DFT-PBEsol gives Ni2ZnHgGa2 [Pmmm] (1 + 1 superlattice) (remark: doubtful: the average over energy may be far from the value at the Fermi level itself, and can even change the other way) a density of states N(E) averaged over approximately EF ± 0.4 eV of 0.409 states/eV per atom.
r2SCAN+rVV10 gives TiNi5 intermetallic [Cmmm] a density of states N(E) averaged over approximately EF ± 0.4 eV of 1.041 states/eV per atom.
PET-OMat-S (machine-learned potential) gives ZrSnSe2S2 [P-4] (2 + 2 superlattice) a bulk modulus of 9 GPa.
DFT (LDA) gives silver platinum boride (AgPtB) [P-3m1] (4 + 4 superlattice) a volume of 12.8 Å3/atom.
DFT (LDA) gives lithium thallium bromide (LiTlBr4) [C2/m] a calculated bandgap of 0.88 eV.
r2SCANh predicts that Ga2AlInPAs3 [Pmm2] (2 + 2 superlattice) has a calculated bandgap of 1.43 eV.
optPBE-vdW gives ordered Mo0.5W0.5Cr2 [Pmma] (2 + 2 superlattice) a calculated bandgap of 0.00 eV.
r2SCAN+rVV10 gives Pt6AlGa [Fm-3m] (1 + 1 superlattice) a density of states N(E) averaged over approximately EF ± 0.4 eV of 0.570 states/eV per atom.
PET-OMat-S (machine-learned potential) gives Cd4CoCu3 intermetallic [P4/mmm] a bulk modulus of 89 GPa.
r2SCAN+SOC gives TaPt3 [P-6m2] a density of states N(E) averaged over approximately EF ± 0.4 eV of 0.635 states/eV per atom.
DFT-PBEsol gives ordered Hf1.5Ti1.5Au [Pmma] (2 + 2 superlattice) a heat of formation of -0.27 eV atom⁻¹.
PBEsol+DMFT predicts that Ru2CoNi2Al3 [R3m] has a long-time d-shell moment in the paramagnet (maximum over sites) of 1.670 μB, a largest instantaneous d-shell magnetic moment of 1.919 μB and a quasiparticle mass renormalization of 5.200.